DFT results

When the etch step (*Si)2SiF2 + HF(g) + H2O(g) → (*Si)SiF3 + *SiH + H2O(g) (HF breaking the Si-Si back bond, with H2O as the proton's relay; once the site has reacted with 1 HF) on Si(111) with one H on each top Si atom (1.15 nm² cell) is calculated with transition-state theory on ωB97M-V//r2SCAN+rVV10 with a CCSD(T) cluster correction (remark: r2SCAN+rVV10 missed its lab check on barriers; a lower path may exist), the log10 of the rate constant (s⁻¹) from the adsorbed state at 25 °C is -16.6, the log10 of the rate constant (s⁻¹) from the adsorbed state at 250 °C is -5.0 and the log10 of the rate constant (s⁻¹) from the adsorbed state at 600 °C is 1.2. When Cu adatom on suspended graphene with a 5-7 tilt grain boundary (misorientation angle 21.8°) (where it lands) is calculated with r2SCAN+rVV10 (remark: this method missed its lab check), the vertical distance from the sheet midplane is 2.06 Å.